DFT results

Compound	Symmetry	Method	Result
FrEuI3	Cmcm	r2SCAN+U	average spin moment m_s per Eu site including the moments it induces 6.95 μ_B
TiIn₂RbBr₆	P1̄	r2SCAN+U+rVV10	average spin moment m_s per Ti site including the moments it induces 1 μ_B
VPaPb₂O₆	P2₁/c	r2SCAN	average spin moment m_s per V site including the moments it induces 2 μ_B
Co₃CrNb₂	R3̄m	r2SCAN	average spin moment m_s per Cr site including the moments it induces 0.92 μ_B; average spin moment m_s per Co site including the moments it induces 1.34 μ_B